First-principles data

HfSnO<sub>4</sub> in C2/c; revTPSS (remark: doubtful: it includes the strain energy of another functional's geometry); heat of formation -2.57 eV atom⁻¹